DFT results

Crystal; Space group; System; Functional; Result
Ba3WC3; P63; (20-21) surface; DFT-r2SCAN; surface energy 0.26 J/m2
Rb11Bi5O12; Cm; -; r2SCAN+rVV10; volume 23.9 Å³/atom